Calculated properties

C on the N sublattice at the Σ5 symmetric tilt grain boundary with (210) boundary plane and [001] tilt axis in rock-salt TiN, substitutional at the most compressed N site, one solute per 0.80 nm² / r²SCAN (remark: not checked against measurements) / segregation energy E$_{seg}$ (zero: solute substituting in bulk TiN, negative: bound) -0.07 eV